Computed values

When Hg2PBr [R3m] is calculated with PBE+D3(BJ), the mean density of states in a window of roughly ±0.2 eV centred on EF is 0.129 states/eV per atom.

When RuCuAl4 [I422] is calculated with vdW-DF-cx, the mean density of states in a window of roughly ±0.2 eV centred on EF is 0.508 states/eV per atom.

When the NiAs-type CrSb(10-10) surface [P63/mmc] (film 13.7 angstroms in thickness) is calculated with LDA, the mean density of states in a window of roughly ±0.2 eV centred on EF is 0.509 states/eV per atom, the DOS spin polarization near EF is 42.21 % and the highest spin moment of any atom is 3.374 μB.

We ran r²SCAN+rVV10 on the L10 PdNi(110) surface (film 9.4 angstroms in thickness) and found that its mean density of states in a window of roughly ±0.2 eV centred on EF is 1.148 states/eV per atom, its DOS spin polarization near EF is -77.47 % and its highest spin moment of any atom is 1.071 μB.

When a 2D sheet of 1T-TiSe2 (3 ML) is calculated with LDA, the mean density of states in a window of roughly ±0.2 eV centred on EF is 0.314 states/eV per atom.

We ran PBE on the (11-20) surface of FeCoNi [P3m1] (8.0 Å film) and found that its mean density of states in a window of roughly ±0.2 eV centred on EF is 0.939 states/eV per atom, its DOS spin polarization near EF is -66.31 % and its highest spin moment of any atom is 2.825 μB.

We ran LDA (VWN) on a film with its surfaces parallel to the (111) planes of LiZn (thickness ≈ 14 Å, Cd substituted for the outermost Zn) and found that its mean density of states in a window of roughly ±0.2 eV centred on EF is 0.429 states/eV per atom.

When a 2D sheet of rhombohedral ordered NiS0.5Te0.5 [R3m] (1 monolayer) is calculated with LDA, the mean density of states in a window of roughly ±0.2 eV centred on EF is 0.631 states/eV per atom.

We ran PBE on a (111) film of Co (about 10 Å thick, with Ru for the outermost Co) and found that its mean density of states in a window of roughly ±0.2 eV centred on EF is 1.411 states/eV per atom, its DOS spin polarization near EF is -25.85 % and its highest spin moment of any atom is 1.559 μB.

We ran PBEsol on the (100) surface of ε-Ag3Sn [Pmmn] (7.2 Å film) (remark: doubtful: the k-mesh, or the interpolation on it, may be too coarse) and found that its mean density of states in a window of roughly ±0.2 eV centred on EF is 0.306 states/eV per atom.

When tetragonal ordered Zn0.5Cd0.5O [P4/mmm] is calculated with PBEsol, the mean density of states in a window of roughly ±0.2 eV centred on EF is 0.121 states/eV per atom.

When the rhombohedral TiCrC2(11-20) surface [R-3m] (film 5.9 angstroms in thickness) is calculated with r2SCAN, the mean density of states in a window of roughly ±0.2 eV centred on EF is 0.720 states/eV per atom.